Formula & Space group & Case & Method & Remark & Result & expt. \\
\hline
thallous fluoride (TlF) & Pm$\bar{3}$m & - & GGA-PBEsol & - & lattice constant a 3.326 Å; density 10.08 g/cm³; mean distance to the nearest neighbour 2.881 Å & TlF (Pbcm): density 8.4 g/cm³ \\
GaN$_{3}$Sc$_{2}$ & I4/mmm & - & r²SCAN & doubtful: it includes the strain energy of another functional's geometry & energy of formation -1.49 eV/atom & - \\
Se & P3121 & +2% biaxial strain in the (0001) plane & PBE+D3(BJ) & - & strain normal to the (0001) plane -1.036 % & - \\
ordered Hf$_{0.5}$Ti$_{0.5}$O$_{2}$ & Pmc2$_{1}$ & - & GGA-PBEsol & - & lowest optical phonon at the zone centre (negative if imaginary) 28.58 cm⁻¹; mean electronic relative permittivity 3.693; long-wavelength refractive index (mean over directions) 1.922 & Hf0.5Ti0.5O2 (orthorhombic, Pbcn): refractive index 2.08 (film, at 550 nm, as deposited, XPS Hf:Ti 0.48:0.52) \\
ordered Mg$_{0.375}$Zn$_{0.625}$O & Imm2 & -0.75% biaxial strain in the (010) plane & rigid-ion Morse (force field) & - & volume 12.2 Å³/atom & - \\
ordered CdTe$_{0.75}$Se$_{0.25}$ & P$\bar{4}$3m & +1% biaxial strain in the (111) plane, other dimensions held & GLLB-SC & - & computed band gap 1.03 eV & - \\
MgSe$_{3}$Si & - & ultrathin sheet & GGA-PBE & - & density of states within about 0.2 eV of the Fermi level 0.335 states/eV per atom & - \\
ordered Hf$_{0.5}$Zr$_{0.5}$O$_{2}$ & I4$_{1}$/a & - & DFT-LDA & doubtful: it includes the strain energy of another functional's geometry & energy relative to the P-4m2 structure 1.02 meV/atom & - \\
F$_{2}$GeNi$_{2}$O$_{4}$ & Pnma & - & CHGNet 0.3.0 (machine-learned potential) & - & shear modulus (Hill average) 22.22 GPa; Young's modulus (Hill average) 58.19 GPa; Poisson's ratio (Hill average) 0.310; longitudinal speed of sound in a polycrystal 4.073 km/s; transverse speed of sound in a polycrystal 2.139 km/s; elastic Debye temperature 319.3 K & - \\
MoWS4 & P-6m2 & +2% biaxial strain in the (0001) plane & DFT-LDA & - & energy relative to the unstrained cell 12.10 meV/atom; mean in-plane stress, positive in tension 5.765 GPa & - \\
Cd$_{3}$MgS$_{3}$Se & R3m & - & PET-OMat-S (machine-learned potential) & without LO-TO splitting & top optical phonon 342 cm-1 & - \\
Cd$_{4}$S$_{2}$SeTe & Cm & +1.5% uniaxial strain along [010] & GGA-PBEsol & - & computed band gap 0.45 eV & - \\
CGe$_{2}$Si & P3m1 & at 1.5 GPa & rev-vdW-DF2 & - & lattice constant a 3.014 Å; lattice constant c 8.216 Å; density 4.761 g/cm³; mean distance to the nearest neighbour 2.057 Å; shortest distance from C to its first shell of neighbours 1.845 Å; longest distance from C to its first shell of neighbours 2.031 Å & - \\
TiTaC2 & P4/mmm & - & PET-OMat-S (machine-learned potential) & without LO-TO splitting & top optical phonon 622 cm-1 & - \\
Ba$_{2}$O$_{6}$TiZr & P4/mmm & at 8 GPa & GGA-PBEsol & - & lattice constant a 4.041 Å; lattice constant c 8.016 Å; density 6.466 g/cm³; mean distance to the nearest neighbour 2.143 Å; shortest distance from Ba to its first shell of neighbours 2.792 Å; longest distance from Ba to its first shell of neighbours 2.900 Å & - \\
ordered Na$_{0.5}$Li$_{0.5}$H & P4/mmm & +1% biaxial strain in the (001) plane & GGA-PBEsol & - & lattice constant a 3.189 Å; lattice constant c 4.430 Å; density 1.178 g/cm³; mean distance to the nearest neighbour 2.215 Å; shortest distance from H to its first shell of neighbours 2.215 Å; longest distance from H to its first shell of neighbours 2.255 Å & - \\